DFT results

When Zn3Ga3Si2TaO14 (P321) (on the lattice of Zn3Al3Si2TaO14) is calculated with DFT-HSE06, the calculated minimum direct band gap is 5.012 eV.